- monoclinic HfO2, Al_Hf–Sn_Hf complex, charge 0, spin 1/2, about C1 symmetry, nucleus: O with 1 Al at 1.93 Å and 2 Hf at 2.02 to 2.04 Å, 2.63 Å from the atom with the most spin: r2SCAN on HSE06 geometries (remark: a lower, rearranged state exists; in a test radical the isotropic part was over 25% off the all-electron value) ¹⁷O Fermi contact term -5.77 MHz, anisotropic ¹⁷O hyperfine coupling constant b (A∥ = a + 2b) -7.57 MHz
- a free-standing (110) film of 10 cation layers cut from zinc blende (F-43m) GaN, indexed on a 4.5 × 4.5 × 4.5 Å cell, 2×2 cell, with 6 H2O taken up on each face per 57 Å² cell: r2SCAN+rVV10 (remark: this method missed its lab check) surface energy (mean of both faces, relative to the crystal and free H2O at 0 K) -1.07 J/m^2, total-energy change on adsorption per H2O added to the pristine slab (negative if stabilizing) -1.985 eV
- AlN, Ga_Al–Zr_Al complex, charge 0, spin 1/2, about Cs symmetry, nucleus: Zr with 5 N at 2.06 to 2.72 Å, part of the defect and with the most spin: r2SCAN on HSE06 geometries (remark: not checked against measurements) ⁹¹Zr quadrupole coupling constant CQ -20.9 MHz
- OH-terminated β-Ga2O3(010) with 5.8 terminal and 5.8 bridging hydroxyls per nm², C atom (in C2H6GaO; bonded to 2 H, C and Ga) of the adsorbed product of the step O-GaEt2* + H2O → O-GaEt(OH)* + C2H6 (earlier: GaEt3 binds at O-H and loses Et as C2H6), 0.73 nm⁻² coverage: HSE06 ΔSCF on r2SCAN+rVV10 geometries (remark: its lab check passed, but had no case like this; the product may have lower forms) C 1s binding energy (referenced to the vacuum level of the adsorbate-free surface, calibrated to one measured line) 289.48 eV
- SiO2/Si0.5Ge0.5(001) interface with the Si0.5Ge0.5 strained to Si, Si dangling bond (backed by two Si and one Ge, a centre of the Pb family) near the interface, 0.9 Å into the Si0.5Ge0.5 from interface 1, total charge 0, reaction: Si-H + HF → Si-F + H2: HSE (remark: one path at one site in one model; not checked against measurements) ΔEIS relative to a lone neutral passivated DB and HF gas -0.16 eV, transition-state energy relative to the isolated neutral passivated site and gas-phase HF 1.44 eV, reaction energy ΔEr with non-interacting reactants and non-interacting products -0.78 eV
- clean Mo(110) surface, band of the rock of CH3 bonded to In and Mo (the higher in wavenumber of 2 such; one mode per cell) at the reacting site after the step InMe3 → InMe2* + Me*, supercell cross-section 1.1 nm²: r2SCAN+rVV10 (remark: such values missed their lab check in r2SCAN+rVV10; the product may have lower forms) harmonic wavenumber 608 cm^-1, ν̃_harm with H replaced by ²H 456 cm^-1
- the second intermediate in the aqueous cleavage of the Si-O bond of SiF3-OZr(OH)3 (a cluster model of a silicate of Zr) by OH⁻, 3 further explicit waters, etchant at 1 mol/L, associative path; at this point: adduct: B3LYP-D4/C-PCM Si-O bond distance (bond to the leaving group) 1.680 Å
- HF attack on a VO(OH)2-OVO(OH)2 cluster representing V2O5 with V–O bond rupture in aqueous medium, plus 3 explicit H2O, etchant conc. 1 M, route beginning with attachment of the incoming group to the metal: LC-ωPBE-D3(BJ)/SMD//B3LYP-D4 (remark: this method missed its lab check; the metal has fewer neighbors than in many solids, so may react far more easily than its film; the metal may hold too few waters; ωB97M-V's barriers on metals are below measured ones; forms with a further bridge, which can be much lower, were left out) effective activation Gibbs energy at 25 °C (maximum rise above the lowest preceding minimum, reactants included) 44.0 kJ mol⁻¹, lg(k/s⁻¹) per bond from Eyring theory at 25 °C and c(etchant) = 1 mol/L 5.1